Q: What does r2SCAN+rVV10 with HSE06 band edges give for rhombohedral RbTbS2(0001)/rhombohedral NaHoS2(0001) (remark: 4f levels left out)?
A: The valence band offset (film relative to the substrate) is -0.0371 eV and the conduction band offset (film relative to the substrate) is -0.0223 eV.

Q: What does r2SCAN+rVV10 with HSE06 band edges give for R-3m CaCN2(01-12) on F-43m ZnSe(100)?
A: The valence band offset (film relative to the substrate) is -1.09 eV and the conduction band offset (film relative to the substrate) is 1.42 eV.